{"formula": "W(110), with half a layer of O in threefold hollows (2×1)", "case": "surface W atom (bonded to O and 10 W, and to O of the adsorbate; 1.2 Å below the adsorbate-free surface's top heavy atom; one of 2 alike) beside reacted HCOOH (split into CH2O (on W) and O (on W)), coverage 0.88 per nm²", "xc": "PBEsol ΔSCF on r2SCAN+rVV10 geometries", "remark": "its lab check passed, but had no case like this; other products may be lower", "BE(W 4f7/2) relative to the Fermi edge with single-line experimental calibration [eV]": 31.66, "ΔBE(W 4f7/2) vs. the substrate peak [eV]": 0.27}
{"formula": "clean Al(111) surface", "case": "W atom (in F4W; bonded to 4 F, and to Al of the surface) of the adsorbed product of the step WF5* → WF4* + F* (earlier: WF6 dissociates at its bond to F), coverage 0.91 per nm²", "xc": "PBEsol ΔSCF on r2SCAN+rVV10 geometries", "remark": "its lab check passed, but had no case like this; not fully relaxed in its magnetic state; may be in another magnetic state; its calibration, in a metal, may not carry over; the product may have lower forms; less sure for a transition metal in a compound", "BE(W 4f7/2) relative to the Fermi edge with single-line experimental calibration [eV]": 32.07}
{"formula": "orthorhombic Hf0.5Zr0.5O2 capacitor with W(001) electrodes and 6.0 excess oxygen atoms per nm²", "case": "W atom (bonded to 1 H at 1.87 Å, 2 O at 2.03 to 2.08 Å and 6 W at 2.72 to 3.27 Å; bonded to the added H; in the electrode's outer plane that the polarization points away from) at interstitial H (0.9 Å outside the electrode's outer plane that the polarization points away from) in a stack", "xc": "PBEsol ΔSCF on r2SCAN geometries", "remark": "atoms' shifts narrowly missed their lab check; one small model of the interface; the stack has a lower, rebuilt form", "W 4f7/2 CEBE (zero at EF, scale calibrated to one measured line) [eV]": 31.52, "W 4f core-electron binding energy (CEBE) minus its mean inside the electrode without the defect [eV]": 0.47, "initial-state W 4f CLS vs. the mean electrode-interior line without the defect [eV]": 0.59, "W 4f final-state shift vs. the mean peak position in the electrode interior in the absence of the defect [eV]": -0.12}
{"formula": "clean C54-TiSi2(001)", "case": "W atom (in C6O5W; bonded to 6 C) of reacted W(CO)6 (split into C6O5W (on Si and Ti) and O (on Si and Ti)), coverage 0.64 per nm²", "xc": "r2SCAN ΔSCF on r2SCAN+rVV10 geometries", "remark": "its lab check passed, but had no case like this; the thin slab distorts; the surface is metastable, as it has a lower form; its calibration, in a metal, may not carry over; other products may be lower; less sure for a transition metal in a compound", "BE(W 4f7/2) relative to the Fermi edge with single-line experimental calibration [eV]": 31.74}
{"formula": "bare NiSi(010), in the setting Pnma, whose b is the shortest axis", "case": "W atom (in Cl4W; bonded to 4 Cl, and to Si and Ni of the surface) of reacted WCl5 (split into Cl4W (on Ni and Si) and Cl (on Si)), coverage 0.89 per nm²", "xc": "RPBE ΔSCF on r2SCAN+rVV10 geometries", "remark": "its lab check passed, but had no case like this; the thin slab distorts; the surface is metastable, as it has a lower form; its calibration, in a metal, may not carry over; other products may be lower; about the mean of a spin-split line; less sure for a transition metal in a compound", "BE(W 4f7/2) relative to the Fermi edge with single-line experimental calibration [eV]": 31.88}
{"formula": "hydroxyl-terminated MgO(111) with 13.1 bridging OH groups per square nanometer", "case": "W atom (in F5W; bonded to 5 F, and to O of the surface) of reacted WF6 (split into F5OW (with O from the slab, with no bond to the surface) and F (on Mg)), coverage 1.09 per nm²", "xc": "HSE06 ΔSCF on r2SCAN+rVV10 geometries", "remark": "its lab check passed, but had no case like this; its calibration, in a metal, may not carry over; other products may be lower; less sure, as electrons probably drifted into a level that the hole pulls down; less sure for a transition metal in a compound", "W 4f7/2 BE (vs. E_vac of the adsorbate-free surface, one-point calibration to experiment) [eV]": 40.26}
{"formula": "clean Ta(110) surface", "case": "W atom (in ClW; bonded to Cl, and to 4 Ta of the surface) of reacted WCl5 (split into ClW (on Ta) and 4 × Cl (on Ta)), coverage 0.81 per nm²", "xc": "PBEsol ΔSCF on r2SCAN+rVV10 geometries", "remark": "its lab check passed, but had no case like this; its calibration, in a metal, may not carry over; other products may be lower; less sure for a transition metal in a compound", "BE(W 4f7/2) relative to the Fermi edge with single-line experimental calibration [eV]": 30.57}
{"formula": "clean TiN(100)", "case": "W atom (in F4W; bonded to 4 F, and to N and 2 Ti of the surface) of the adsorbed product of the step WF5* → WF4* + F* (earlier: WF6 dissociates at its bond to F), coverage 0.86 per nm²", "xc": "PBEsol ΔSCF on r2SCAN+rVV10 geometries", "remark": "its lab check passed, but had no case like this; its calibration, in a metal, may not carry over; the product may have lower forms; less sure for a transition metal in a compound", "BE(W 4f7/2) relative to the Fermi edge with single-line experimental calibration [eV]": 32.26}